Calculated properties

At the PBE0-D3(BJ)//ωB97X-D3(BJ) level, the homogeneous gas reaction in which Pt(CH₂CHCH₂)₂ and SiH₂Cl₂ swap ligands to yield Pt(CH₂CHCH₂)Cl and SiH₂ClCH₂CHCH₂ (remark: not checked against measurements) shows a transition-state enthalpy at 298 K (relative to the separated reactants, singlet path, step 2 of 2) of 73.1 kJ/mol. At the r2SCAN-D4//ωB97X-D3(BJ) (ωB97X-V for some structures) level, the homogeneous gas reaction in which WF₆ and AlI₃ swap ligands to yield WF₅I and AlFI₂ (remark: not checked against measurements; part of the path wasn't followed, so the barrier may be higher) shows a transition-state enthalpy at 298 K (relative to the separated reactants, singlet path) of 23.8 kJ/mol. At the PBE0-D3(BJ)//ωB97X-D3(BJ) level, the gas-phase protolysis Ru(EtCp)(dmpd) + HI → Ru(EtCp)I + Hdmpd (Hdmpd: 2,4-dimethyl-1,3-pentadiene, dmpd: 2,4-dimethylpentadienyl) (remark: the same calculation in ωB97M-V missed its lab check on activation energies; a far lower saddle may exist) shows a transition-state enthalpy at 298 K (relative to the separated reactants, singlet path, step 1 of 2) of -19.2 kJ/mol. According to r2SCAN-D4//ωB97X-D3(BJ), the gas-phase ligand exchange TiCpCl3 + Al(CH3)3 → Ti(CH3)CpCl2 + Al(CH3)2Cl (remark: not checked against measurements) has a transition-state enthalpy at 298 K (relative to the separated reactants, singlet path, step 2 of 2) of 7.1 kJ/mol.